Within HISS, SnAl2ZnN4 (space group I-42m, tetragonal) is found to have a calculated bandgap energy E_g from HISS of 3.71 eV and a calculated smallest vertical gap relative to the band gap E_g, both from HISS of 0.00 eV.
Within HISS, stannite GaZn2CuSe4 (space group I-42m, tetragonal) is found to have a calculated bandgap energy E_g from HISS of 2.27 eV and a calculated smallest vertical gap relative to the band gap E_g, both from HISS of 0.00 eV.
GaP3N6 (space group Fdd2) was studied in HISS, where its calculated bandgap energy E_g from HISS equals 5.24 eV and its calculated smallest vertical gap relative to the band gap E_g, both from HISS equals 0.00 eV.
Within HISS, Sc3Cu2AgS6 (space group P31m, trigonal) is found to have a calculated bandgap energy E_g from HISS of 2.59 eV and a calculated smallest vertical gap relative to the band gap E_g, both from HISS of 0.63 eV.
Be2CuBS4 (space group Pmn2_1, orthorhombic) was studied in HISS, where its calculated bandgap energy E_g from HISS equals 4.14 eV and its calculated smallest vertical gap relative to the band gap E_g, both from HISS equals 0.24 eV.
Cd4SbPBr2 (space group Pc, monoclinic) was studied in HISS, where its calculated bandgap energy E_g from HISS equals 1.91 eV and its calculated smallest vertical gap relative to the band gap E_g, both from HISS equals 0.03 eV.
Within HISS, As2TeS (space group Imm2, orthorhombic) is found to have a calculated bandgap energy E_g from HISS of 0.13 eV and a calculated smallest vertical gap relative to the band gap E_g, both from HISS of 0.00 eV.
Within HISS, orthorhombic ZnSiN2 (space group Pna21) is found to have a calculated bandgap energy E_g from HISS of 5.79 eV and a calculated smallest vertical gap relative to the band gap E_g, both from HISS of 0.30 eV.
Within HISS, Ag2AsS3 (space group Cm, monoclinic) is found to have a calculated bandgap energy E_g from HISS of 2.27 eV and a calculated smallest vertical gap relative to the band gap E_g, both from HISS of 0.08 eV.
Within HISS, GaB4N5 (space group P3, trigonal) is found to have a calculated bandgap energy E_g from HISS of 3.80 eV and a calculated smallest vertical gap relative to the band gap E_g, both from HISS of 0.00 eV.